LC-ωPBE-D3(BJ)/SMD//B3LYP-D4 with no outer waters run on ligand-exchange equilibrium [MoOF4(H2O)]⁻ + HF ⇌ [MoF5(OH)]⁻ + H2O in water (remark: not checked against measurements, and ωB97M-V/SMD's mean absolute error on binding constants is 8.1 log units) finished: common logarithm of the reaction equilibrium constant at 25 °C = -8.8
CCSD(T)//ωB97X-D3(BJ) run on gas-phase dissociative ionization e⁻ + Mo(CNMe) → Mo⁺ + CNMe + 2 e⁻, CNMe: methyl isocyanide (remark: not checked against measurements; a ground state's spin is unsure) finished: reaction threshold energy from thermochemistry at 0 K = 7.69 eV
HSE06 (relaxed in HSE06) run on an O vacancy in amorphous In-Zn oxide (In:Zn = 1:5), 150-atom sample no. 1 (remark: a learned potential made the glass; not checked against measurements; corrected for the glass's own relaxation) finished: long-range migration enthalpy E_m from the ground-state site, q = +2 = 1.14 eV
ωB97M-V//ωB97X-D3(BJ) run on the gas-phase dissociation SnCl2(OH)2⁻ → SnCl2(OH) + OH⁻ (remark: not checked against measurements) finished: dissociation energy D_0 = 3.94 eV
r²SCAN-D4//ωB97X-D3(BJ) run on dissociative electron capture by TiCl3(NCO) in the gas phase giving TiCl3 + NCO⁻ (remark: not checked against measurements) finished: reaction threshold energy from thermochemistry at 0 K = 0.87 eV
r²SCAN+rVV10 run on rutile TiO2, (101) thin film, in-plane strain 25% of that for lattice matching to IrO2, film space group P21/c (remark: not checked against measurements) finished: O-projected weight of the valence band edge = 0.97, Ti-projected weight of the conduction band edge = 0.96
ωB97M-V//PBE0-D3(BJ) run on the gas-phase reaction Fe(C2Me2)(CO)4 → Fe(C2Me2)(CO)3 + CO, C2Me2: 2-butyne (remark: this method missed its lab check) finished: bond dissociation energy at 298 K (as an enthalpy) = 63.8 kJ mol⁻¹, reaction Gibbs free energy at 298 K and 1 bar = 15 kJ mol⁻¹, reaction Gibbs free energy at 500 K and 1 bar = -18 kJ mol⁻¹, reaction Gibbs free energy at 700 K and 1 bar = -49 kJ mol⁻¹
r²SCAN-D4//ωB97X-D3(BJ) run on gas-phase DEA reaction SiH2(NH2) + e⁻ → SiH(NH2)⁻ + H (remark: not checked against measurements) finished: reaction threshold energy from thermochemistry at 0 K = 2.25 eV
DFT-PBEsol run on 2D SnS (monolayer, SnS prototype), biaxially strained by +1%, initialized in a polar state and then relaxed (remark: not checked against measurements) finished: VBM relative to the vacuum level above = -4.541 eV, CB edge position vs. top vacuum level = -3.259 eV
HSE06-D3(BJ)//r²SCAN+rVV10 run on fluorinated anatase TiO2(001), with 4.7 terminal F per nm², etch step *TiF + *O + HF(g) + H2O(g) → *TiF-F + *O-H + H2O(g) (HF splitting its H-F bond over TiF and O, with H2O as the proton's relay), simulation cell with a 1.28 nm² cross-section parallel to the surface (remark: not checked against measurements) finished: E_rxn, isolated reactants to isolated products = -0.80 eV, ΔE from separated reactants to adsorbed products, prior to desorption = -1.49 eV, product desorption energy = 0.70 eV
DFT-r2SCAN run on hexagonal La2O3, Ge substituting for La, charge -1, atom: O with 1 Ge at 1.91 Å and 3 La at 2.48 to 2.62 Å, 1.9 Å from the defect finished: ground-state Bader charge of O = -1.37 e, change in O Bader charge relative to the perfect crystal = 0.00 e
ωB97M-V/C-PCM//B3LYP-D4 run on the aqueous cleavage of the Ge-Ge bond of Ge(GeH3)2F-GeH3 (a cluster model of germanium) by HF2⁻, 3 further explicit waters, etchant at 1 mol/L, associative path (remark: this method missed its lab check; the change with temperature is unreliable; ωB97M-V's barriers for Ge and SiGe are far above those from measured etch rates) finished: log10 of the pseudo-first-order Eyring rate constant per bond in s⁻¹ at 80 °C and 1 mol/L etchant = -6.8
HSE06 on r²SCAN geometries run on amorphous InZnO_x (In/Zn = 5/1), O atom (bonded to 4 In; 3.87 Å from the defect) at interstitial H (charge +1; as a hydroxyl; nearest metals In at 2.6 Å, In at 2.7 Å, In at 2.7 Å, In at 2.8 Å and In at 3.0 Å) (remark: such values missed their lab check; a learned potential made the glass) finished: oxygen-17 quadrupolar coupling C_Q = 3.15 MHz
r²SCAN+rVV10 run on wurtzite-type Al0.75Sc0.25N doped with magnesium on 4.17% of the cation sites and oxygen on 4.17% of the anion sites, zero pressure, single Al34Sc12Mg2N46O2 SQS realization, lowest switching path found with all atoms free to move independently, 48 f.u. finished: volume per cation site (TS) = 22.76 Å^3, lattice parameter ratio c/a of the transition-state structure = 1.528, theoretical E_gap (at the transition state) = 3.01 eV
RPBE on r²SCAN+rVV10 geometries run on a shorted capacitor of polar (Pca21) Hf0.5Zr0.5O2 (001) between Au(111) electrodes, 8 cation planes thick, ordered alloy, fcc Au strained to fit the film, abrupt single-domain model, polarization counted from cubic fluorite (remark: the same calculation in r2SCAN+rVV10 missed its lab check; an electrode reconstructed; includes any change in the interface's bonding) finished: electron barrier with polarization pointing away from the electrode minus that with it pointing toward the electrode = 0.05 eV
B2GP-PLYP-D3(BJ)//ωB97X-D3(BJ) run on the gas-phase dissociative electron attachment e⁻ + Hdmae → (CH3)2NCHCH2OH + H⁻, parent molecule: 2-dimethylaminoethanol (remark: not checked against measurements) finished: reaction threshold energy from thermochemistry at 0 K = 3.29 eV
detailed balance with unit sticking on r²SCAN+rVV10//rev-vdW-DF2 run on H2O on the Ni/Si-terminated NiSi(010) surface (b < a < c setting) (remark: the same calculation in rev-vdW-DF2 missed its lab check on binding energies) finished: log10 k_des (s⁻¹) at 200 °C = 8.1, log10 k_des (s⁻¹) at 300 °C = 9.4, log10 k_des (s⁻¹) at 400 °C = 10.3
DD-r²SCAN run on InGaZnO4 (space group P2/m), Li on Zn's site next to Sn on Ga's site, with its cations ordered, in its lowest form at each charge (remark: the pair may not be bound; the supercell may bias an open shell's anisotropy; not checked against measurements) finished: lowest principal elastic dipole moment at charge +2 and E_F = E_v (positive sign: defect expands the lattice) = 7.9 eV, elastic dipole tensor, middle principal component, q = +2, E_F at VBM, positive if the defect expands the lattice = 11.3 eV, largest principal elastic dipole component, q = +2, Fermi level referenced to and set at the VBM (positive sign for lattice dilation) = 21.2 eV
DFT-r2SCAN run on an O vacancy with added Cl near the interface of amorphous SiO2 on amorphous InGaZnO4 (model 2), 6.6 Å into the amorphous InGaZnO4 from interface 1 (remark: one site in one model; shallow levels aren't counted) finished: only stable charge state within the gap of amorphous InGaZnO4 = 1 e
transition-state theory on r²SCAN+rVV10 run on OSG (SiCOH) with two methyl groups per three Si atoms (modeled as Si27C18O45H54), reaction Si-CH3 + HF → Si-F + CH4 of one molecule with one Si-CH3 bond, one bond selected for low E_product, r = 1.84 Å, θ(Si–C–X) = 107°/112°/113°, nearest neighbors of attacked Si: 3 O and 1 C, of leaving C: 3 H and 1 Si (remark: not checked against measurements; the glass is a bond-switching model; no tunnelling or back reaction) finished: log10 of the pre-exponential factor in s⁻¹ at 900 °C, including the zero-point contribution = 12.8
HSE06+rVV10 on r²SCAN+rVV10 geometries run on one Ni atom on free-standing graphene with a single C vacancy under 6% biaxial tensile strain (remark: the same calculation in r2SCAN+rVV10 missed its lab check) finished: depth of the deepest binding site below the free-atom energy (positive if bound) = 6.36 eV, lowest-energy-site energy with respect to an adatom on the pristine monolayer = -5.13 eV
RPBE ΔSCF on r²SCAN+rVV10 geometries run on bare RuAl (110) substrate, O atom (bonded to C, and to Ru of the surface; one of 3 alike) of intact adsorbed tricarbonyl(2,3-dimethylbutadiene)ruthenium, adsorbed at a surface density of 1.00 × 10¹⁴ per cm² (remark: not checked against measurements; at best metastable, as a reacted form is lower) finished: work-function-corrected O 1s binding-energy shift (φ of the adsorbate-free surface added) relative to C-bound O in the free Ru(dmbd)(CO)3 molecule = -3.44 eV
PBEsol ΔSCF on r²SCAN+rVV10 geometries run on adsorbate-free Ru(0001), surface Ru atom (bonded to 9 Ru, and to Mo of the adsorbate; 0.1 Å above the adsorbate-free surface's top heavy atom) beside the adsorbed product of the step MoO2Cl2 → MoOCl2* + O*, adsorbed at a surface density of 0.99 × 10¹⁴ per cm² (remark: its lab check passed, but had no case like this; the product may have lower forms) finished: Ru 3d5/2 core-electron binding energy (CEBE) from E_F on a scale anchored to one measured line = 279.85 eV, Ru 3d5/2 CLS relative to the substrate component = -0.14 eV
optB88-vdW//rev-vdW-DF2 run on reaction H2* → 2 H* on Al/Ni-terminated NiAl(110) precovered with 8.5 O per nm², 0.94 nm² of surface per periodic cell (remark: not checked against measurements) finished: energy of reaction with all species adsorbed separately = 0.21 eV